Task: estimate the r²SCAN result for a neutral interstitial Ar atom in Mn3Nb6O11 in P-3m1 (40-atom supercell) (remark: not the ground state).
Answer: largest atomic shift in the host crystal 1.767 Å

Q: What does r2SCAN+D3(BJ)-ATM give for Ta-site W in K3O9ScTa2 in P-3m1 (x_W = 16.7%)?
A: The density of electronic states g(E) within roughly 0.4 eV on either side of the Fermi level is 0.497 states/eV per atom.

Q: What does HSE give for the (100) surface of BaPdO3 in C2/m (14.6 Å film)?
A: The computed min. direct gap is 3.471 eV.

Task: estimate the optPBE-vdW result for the neutral Cd vacancy (site 1 of 3) in Cd3S2Te2Zn in Pm (32-atom supercell, referenced to the pure elements) (remark: doubtful: it includes the strain energy of another functional's geometry).
Answer: E_form 2.67 eV

Task: estimate the HSE result for the neutral Sb vacancy in Li2NaSb in Fm-3m (32-atom supercell) (remark: doubtful).
Answer: computed width of the largest electronic gap close to E_F 0.308 eV and net spin magnetic moment per cell 1 μB

Q: What does GGA-PBEsol give for Mo3WCr9 in R3m?
A: The average volume per atom is 12.7 Å3/atom.

Task: estimate the r2SCAN+D3(BJ) result for the (110) surface of VPdAu in I4mm (13.6 Å film).
Answer: workfunction 4.37 eV

Task: estimate the r2SCAN+rVV10 result for the (010) facet of Pd5V in Cmmm (5.7 Å thick film).
Answer: workfunction 4.79 eV

Q: What does AM05 give for tungsten mononitride in P63mc?
A: The density of electronic states g(E) within roughly 0.4 eV on either side of the Fermi level is 0.384 states/eV per atom.

Task: estimate the rMS-RPBEl result for neutral Sb on the Y site (next to 1 Ge, 2 Sb and 3 Se) in Ge2SbSe3Y6 in P-1 (36-atom supercell).
Answer: density of electronic states g(E) within roughly 0.4 eV on either side of the Fermi level 0.217 states/eV per atom

Task: estimate the r²SCAN result for the neutral W vacancy (site 2 of 2) in C6MoNbW4 in P-6m2 (48-atom supercell, referenced to the pure elements).
Answer: E_form 5.96 eV

Task: estimate the GGA-PBEsol result for Ge substituting for Sb in Ti4CSb2P in P-3m1 (1 in 8).
Answer: density of electronic states g(E) within roughly 0.4 eV on either side of the Fermi level 0.607 states/eV per atom

Task: estimate the SevenNet-l3i5 (machine-learned potential) result for O4Ti2V in Fdd2 (remark: doubtful: it relaxed to a cell whose proportions differ from the given one's by over 8%).
Answer: average volume per atom 10.4 Å3/atom

Q: What does r²SCAN give for Fe4Ni5Pd in Pmmm (remark: doubtful: it includes the strain energy of another functional's geometry)?
A: The formation energy is -0.08 eV/atom.

Task: estimate the r²SCAN result for the neutral P vacancy (site 3 of 3) in As2In6P3Sb in Pm (24-atom supercell, referenced to the pure elements).
Answer: E_form 2.81 eV

Q: What does GGA-PBEsol give for the (100) facet of Al3V4 in I4/mmm (7.8 Å thick film)?
A: The density of electronic states g(E) within roughly 0.2 eV on either side of the Fermi level is 0.901 states/eV per atom.

Task: estimate the r²SCAN result for neutral Si on the Ge site in GeIn2O7Si in Cm (44-atom supercell).
Answer: computed width of the largest electronic gap close to E_F 3.186 eV and computed electronic gap between occupied and empty levels 3.186 eV

Task: estimate the rMS-RPBEl result for the (10-11) surface of Mg8ScPt6 in R-3 (12.3 Å film).
Answer: density of electronic states g(E) within roughly 0.2 eV on either side of the Fermi level 0.397 states/eV per atom

Q: What does HSE give for the (100) facet of silver aluminium sulfide in Pna21 (16.4 Å thick film)?
A: The avg. NN distance r_NN is 2.298 Å, the height difference between the highest and lowest nuclei in the film is 15.07 Å and the minimum interatomic distance is 2.167 Å.

Task: estimate the GGA-PBEsol result for neutral As on the Ga site in Al4As6GaIn in P3m1 (48-atom supercell) (remark: doubtful).
Answer: net spin magnetic moment per cell 0.178 μB and maximum local spin moment 0.016 μB

Task: estimate the r²SCAN result for Bi substituting for Se in KLi2SbSe4 in I-42m (1 in 16).
Answer: ⟨d_NN⟩ (dopant site, 3-fold coordination) 2.845 Å and volume change per atom 2.252 %

Task: estimate the MS0 result for Nb-site Zr in NbTaW2 in F-43m (1 in every 8 substituted) (remark: doubtful: it includes the strain energy of another functional's geometry).
Answer: ΔE_sub 0.78 eV

Q: What does HSE03 give for a slab cut parallel to the (010) plane of Pd3Te2 (thickness of about 11 Å, with substitution of the outermost Te by Se)?
A: The workfunction is 5.00 eV.

Task: estimate the HSE result for InIr4Ti3 in P4/mmm.
Answer: density of electronic states g(E) within roughly 0.4 eV on either side of the Fermi level 0.381 states/eV per atom

Q: What does BLYP give for Au2S2Se2SnSr in C2 (remark: doubtful: it includes the strain energy of another functional's geometry)?
A: The excess enthalpy over a mechanical mixture of I222 SrAu2SnSe4 and I222 SrAu2SnS4 is -4.476 meV/atom.

Q: What does SevenNet-l3i5 (machine-learned potential) give for GaIn2Pd2 in Cm?
A: The excess enthalpy over a mechanical mixture of P-3m1 Pd2In3 and P-3m1 Pd2Ga3 is 27.57 meV/atom.

Task: estimate the HSE result for the (100) facet of silver metaborate in C2/c (8.7 Å thick film).
Answer: E_surf 0.58 J/m²

Q: What does GGA-PBEsol give for the (11-20) facet of PtSeTe in P3m1 (3.9 Å thick film)?
A: The electron affinity χ is 4.16 eV.

Task: estimate the PET-OMAD-S (machine-learned potential) result for the (110) facet of Au2CuTa in P4mm (4.1 Å thick film).
Answer: E_surf 1.71 J/m²

Q: What does OFR2 give for ScCoGe in P-62m?
A: The density of electronic states g(E) within roughly 0.2 eV on either side of the Fermi level is 0.497 states/eV per atom.

Task: estimate the PET-MAD-S 1.6 (machine-learned potential) result for Sc4Ru2ZnGa in R-3m (remark: without LO-TO splitting).
Answer: ω_max(Γ) 253 1/cm

Task: estimate the r2SCAN+SOC result for the (110) facet of Ga2PdRu in Fm-3m (4.3 Å thick film).
Answer: computed electronic band gap 0.00 eV